Calculated properties

At the DFT (PBEsol) level, monoclinic Pt-Au-In compound PtAuIn3 (P2/m, monoclinic) shows a mean atomic volume of 20.8 Å³ per atom.
According to PET-OMAD-S (machine-learned potential), TaVPt8 (Cmmm) has a mean atomic volume of 15.0 Å³ per atom.